Calculated properties

Task: estimate the r2SCAN result for an O atom (bonded to 1 In, 1 Ga and 1 Zn; to 2 In, 1 Ga and 1 Zn without the defect; 2.96 Å from the defect) at an O vacancy (charge +2; the missing O was bonded to 1 In and 3 Zn; nearest metals Zn at 1.9 Å, Zn at 2.1 Å, In at 2.6 Å, Zn at 2.9 Å and Ga at 3.3 Å) in InGaZnO₄ quenched into the amorphous state at 270 K ps⁻¹ (remark: such values missed their lab check; a learned potential made the glass; includes a lasting rearrangement of the glass; the sign means little, as η is near 1).
Answer: quadrupole coupling C_Q of ¹⁷O -2.11 MHz and field-gradient asymmetry η 0.97